DFT (r2SCAN) predicts that monoclinic Cs3 In1 O6 Tl2 (C2/m, monoclinic) has an average high-frequency dielectric constant of 4.819 and a static refractive index n(0) averaged over directions of 2.195.
PBEsol+DMFT predicts that MgTiO3 (C2/m) has a maximum dynamically screened moment of a d shell in the paramagnetic state of 0.021 Bohr magnetons and a largest instantaneous d-electron local moment of 1.206 Bohr magnetons.
HISS predicts that chalcopyrite cadmium tin diarsenide (ε_[110] = +3%, uniaxial) (remark: doubtful: the k-mesh, or the interpolation on it, may be too coarse) has a strain energy of 6.818 meV atom⁻¹ and a uniaxial tensile stress (negative in compression) of 2.448 GPa.
PET-OMAD-S (machine-learned potential) gives orthorhombic Lu1 Mo1 N3 (Cmcm, orthorhombic) an average volume per atom of 12.8 Å^3/atom.